Computed values

Calculations on Rb₆Cl₅F (C2/m) with r²SCAN+SOC yield a r2SCAN gap with the coupling of 5.56 eV.
With r²SCAN+SOC, we obtain for Na₂TeBr₆ (R3̄) a r2SCAN gap with the coupling of 2.49 eV.
With r²SCAN+SOC, we obtain for CsMnO4 (Pnma) a r2SCAN gap with the coupling of 2.44 eV.
With r²SCAN+SOC, we obtain for K₂BaThSe₄ (P2/m) a r2SCAN gap with the coupling of 2.27 eV.
With r²SCAN+SOC, we obtain for C17H15N3 (P-1) a r2SCAN gap with the coupling of 2.26 eV.
Calculations on MgScGaCl₆ (P3̄1c) with r²SCAN+SOC yield a r2SCAN gap with the coupling of 2.90 eV.
With r²SCAN+SOC, we obtain for La₇PCl₁₂ (R3̄) a r2SCAN gap with the coupling of 0.14 eV.
With r²SCAN+SOC, we obtain for C₁₀H₁₈O₄Sn₂ (P1̄) a r2SCAN gap with the coupling of 3.32 eV.
With r²SCAN+SOC, we obtain for Cu₃TeS₃Cl (R3m) a r2SCAN gap with the coupling of 0.88 eV.
Calculations on SrSnF₆ (R3̄) with r²SCAN+SOC yield a r2SCAN gap with the coupling of 6.17 eV.
Calculations on PtTiO₄ (I4₁md) with r²SCAN+SOC yield a r2SCAN gap with the coupling of 1.04 eV.
Calculations on Ge(NH₂)₂F₂ (C2/m) with r²SCAN+SOC yield a r2SCAN gap with the coupling of 4.75 eV.